DFT results

Within PBEsol, tetragonal Al1 C5 Co2 Ti5 (space group No. 123) is found to have a density of 5.49 g/cm³, an energy above competing phases of 43 meV/atom and a states at Fermi level of 0.37 per eV per atom.
Within r2SCAN, orthorhombic Ba2 O5 Ta1 (space group No. 62) is found to have a formation energy of -3.1 eV per atom.
Within PBEsol+DMFT at 600 K with a fixed double counting, paramagnetic, FeAlSi (space group Cmce) is found to have a paramagnet's gap by DMFT of 0.0 eV, a mass enhancement by DMFT of 2.08, an electronic heat capacity coefficient γ by DMFT, per formula unit of 18.4 mJ/(mol K²), a largest instantaneous local moment along one axis by DMFT of 1.76 μB and a paramagnet's largest lasting local moment along one axis by DMFT of 0.78 μB.
Within r²SCAN+rVV10, monoclinic Pb3 Se4 (space group No. 5) is found to have a net magnetic moment of 0.0 μB per atom.
hexagonal Ge1 Hf6 V2 (space group No. 189) was studied in r2SCAN, where its largest atomic moment equals 2.02 μB, its magnetisation equals 0.24 T, its size of the spin polarisation at Fermi level equals 7 % and its lead of parallel spins over the best other order equals 11 meV per magnetic atom.
Ag5S3 (space group P-1) was studied in r²SCAN+rVV10, where its volume equals 19 Å³ per atom.
Within r²SCAN+U, orthorhombic Ba2 Cu2 Na1 O5 (space group No. 71) is found to have a density of 5.51 g/cm³, an energy above competing phases of 156 meV/atom and a states at Fermi level of 0.41 per eV per atom.
Within r2SCAN, FePdSi (space group Pnma) (no spin) is found to have a calculated band gap of 0.0 eV.